Mg4Ag15Al (P4/mmm) by DFT (r2SCAN) => mean Bader atomic volume of magnesium 6.2 Å3, mean Bader atomic volume of silver 20.6 Å3, mean Bader atomic volume of aluminum 12.2 Å3
ScNiIn (P-62m) by DFT (r2SCAN) => ⟨q_Bader⟩(Sc) 1.53 e, ⟨q_Bader⟩(Ni) -1.13 e, ⟨q_Bader⟩(In) -0.39 e
U2Co2Al (P4/mbm) by DFT (r2SCAN) (remark: metallic, and in good metals electrons carry most of the heat) => bulk modulus divided by modulus of rigidity 3.27, longitudinal wave velocity 3.57 km/s, shear-wave speed c_s 1.66 km/s, average elastic wave velocity v_m 1.87 km/s, Debye temperature T_D 216 K, minimum phonon thermal conductivity 0.58 W/(m·K)
NdPtSi (I41md) by DFT (r2SCAN) => spectral extent of optical hyperbolicity 0.00 eV, mean interband ε″ (800–2500 nm) 37
CeNdGeCl2 (P3m1) by r2SCAN+rVV10 => electron DOS effective mass 0.99 m_e, conduction band effective density of states N_c at 300 K 2.5e+19 cm⁻³, gap to the next-higher conduction band in the same spin channel 0.00 eV, hole DOS effective mass 21 m_e, hole effective density of states (Nv) at 300 K 2.5e+21 cm⁻³, separation of the two highest valence bands in the VBM spin channel 0.00 eV
Hf2Pd2Ag (P4/mbm) by DFT (r2SCAN) => electronic density of states N(E_F) with SO coupling 0.67 per eV per atom
LiGeBO4 (I-4) by DFT (r2SCAN) => hole effective mass in the ab plane 3.9 m_e, hole effective mass along the c axis 9.8 m_e
Ca2ZnAl (P4/mmm) by DFT (r2SCAN) => Ca 3d partial density of states at the Fermi level per eV per Ca atom 0.47, Zn 3d partial density of states at the Fermi level per eV per Zn atom 0.006, Al 3p partial density of states at the Fermi level per eV per Al atom 0.71
NpCl4 (I41/amd) by r2SCAN+U => electric field gradient (EFG) V_zz at chlorine nuclei 6.31 ×10²¹ V/m², EFG asymmetry parameter η at the Cl site 0.47, absolute value of the nuclear quadrupole coupling constant of chlorine 12.5 MHz, highest nuclear quadrupole resonance frequency of chlorine 6.45 MHz
BaBeUS4 (P21/m) by DFT (r2SCAN) => U magnetic moment 1.92 μB
BaCoIrO6 (P312) by r2SCAN+U => electron DOS effective mass 3.6 m_e, conduction band effective density of states N_c at 300 K 1.7e+20 cm⁻³, gap to the next-higher conduction band in the same spin channel 0.05 eV, valence-band hole effective mass 12 m_e, hole DOS effective mass 18 m_e, hole effective density of states (Nv) at 300 K 1.9e+21 cm⁻³
Ba2Zn(BO3)2 (R-3m) by r2SCAN shifted to the HSE06 gap => ordinary-ray index of refraction at a wavelength of 589 nm 1.87, refractive index along the c axis at 589 nm 1.78
Sr2CoMoO6 (P21/c) by r2SCAN+U => elastic constant C46 0.7 GPa
MoPt12Al3 (P4/mmm) by DFT (r2SCAN) => K_0 251 GPa
Ba2Pd2Sb (C2/c) by r2SCAN+rVV10 => L* (CIELAB colour) 70, colour parameter a* 3, color parameter b* 1, chroma C* 3
Li2NiPdCd2In2 (P-4m2) by DFT (r2SCAN) => reflectance (λ = 450 nm) 52 %, reflectance (λ = 550 nm) 54 %, reflectance (λ = 633 nm) 56 %, reflectance (λ = 650 nm) 56 %
LaMgAgZn (F-43m) by DFT (r2SCAN) => per-atom electron population of the occupied La(5d) states 3.2, mean energy of the filled lanthanum 5d states measured from the Fermi level -1.63 eV, per-atom electron population of the occupied La(4f) states 0.1, mean energy of the filled lanthanum 4f states measured from the Fermi level -1.64 eV, per-atom electron population of the occupied Ag(4d) states 9.8, mean energy of the filled silver 4d states measured from the Fermi level -4.93 eV
Ta2WMo6 (C2/m) by DFT (r2SCAN) => mean Bader atomic volume of tantalum 15.0 Å3, mean Bader atomic volume of tungsten 17.8 Å3, mean Bader atomic volume of molybdenum 16.2 Å3
Ba3Rh3Sn (Cmcm) by DFT (r2SCAN) => mean Bader atomic volume of barium 27.9 Å3, mean Bader atomic volume of rhodium 26.8 Å3, mean Bader atomic volume of tin 28.3 Å3
La6Mg23Sb (Fm-3m) by DFT (r2SCAN) => K_0 40 GPa
Mn3Rh4Cu (Pmmm) by DFT (r2SCAN) => mean Bader atomic volume of manganese 10.2 Å3, mean Bader atomic volume of rhodium 16.8 Å3, mean Bader atomic volume of copper 10.9 Å3
Hf2Ti4Sn3C3 (C2/c), 119Sn Mössbauer spectroscopy by DFT (r2SCAN) => average isomer shift relative to CaSnO3 or SnO2 2.02 mm/s
Mg5Rh6P (Immm) by DFT (r2SCAN) => bare plasma frequency ω_pl 4.46 eV, square root of the mean-square Fermi velocity 5.97 ×10⁵ m/s, λ × ρ_0 15.4 ×10⁻¹⁶ Ω m², lowest plasma frequency ω_p 3.88 eV, maximum plasma energy ħω_p 4.77 eV, product of bulk resistivity and mean free path (ρ_0λ) along the optimal axis 13.2 ×10⁻¹⁶ Ω m²
In2USnCl8 (P-1), 119Sn Mössbauer spectroscopy by r2SCAN+rVV10 => Sn isomer shift relative to CaSnO3 or SnO2 4.31 mm/s, QS(Sn) 0.65 mm/s, electric field gradient (EFG) V_zz at tin nuclei -7.48 ×10²¹ V/m², EFG asymmetry parameter η at the Sn site 0.59
Cu2VSe4 (P-42m) by r2SCAN+rVV10 => Cu 3d partial density of states at the Fermi level per eV per Cu atom 0.64, V 3d partial density of states at the Fermi level per eV per V atom 0.35, Se 4p partial density of states at the Fermi level per eV per Se atom 0.90
La3PuS4 (C2/m) by DFT (r2SCAN) => bare plasma frequency ω_pl 2.69 eV, square root of the mean-square Fermi velocity 3.44 ×10⁵ m/s, λ × ρ_0 27.7 ×10⁻¹⁶ Ω m², lowest plasma frequency ω_p 1.90 eV, maximum plasma energy ħω_p 3.10 eV, product of bulk resistivity and mean free path (ρ_0λ) along the optimal axis 22.2 ×10⁻¹⁶ Ω m²
CdAl4As4Se (R3m) by GW (G₀W₀@r2SCAN) => theoretical energy gap 2.62 eV
Dy3Ni6Ga2 (Im-3m) by DFT (r2SCAN) => Dy 5d partial density of states at the Fermi level per eV per Dy atom 0.74, Ni 3d partial density of states at the Fermi level per eV per Ni atom 0.44, Ga 4s partial density of states at the Fermi level per eV per Ga atom 0.046, Ga 4p partial density of states at the Fermi level per eV per Ga atom 0.65
C16H12Br2N4Zn (P-1) by r2SCAN+rVV10 => minimum C–H interatomic distance 1.08 Å, minimum C–N interatomic distance 1.31 Å, d_NN(C–C) 1.37 Å, minimum Zn–N interatomic distance 2.02 Å, minimum Zn–Br interatomic distance 2.37 Å
M-fergusonite PrNbO4 by DFT (r2SCAN) => elastic constant C44 52.7 GPa, elastic constant C55 52.4 GPa, elastic constant C66 35.0 GPa, elastic constant C15 47.4 GPa, elastic constant C25 8.9 GPa, elastic constant C35 -23.4 GPa
Cu8Ge (I4/mmm) by DFT (r2SCAN) => reflectance (λ = 450 nm) 55 %, reflectance (λ = 550 nm) 66 %, reflectance (λ = 633 nm) 80 %, reflectance (λ = 650 nm) 82 %
Sc3MgAg4 (P4/mmm) by DFT (r2SCAN) => elastic constant C11 104 GPa, elastic constant C12 71.8 GPa, elastic constant C13 70.4 GPa, elastic constant C33 109 GPa, elastic constant C44 48.7 GPa, elastic constant C66 53.2 GPa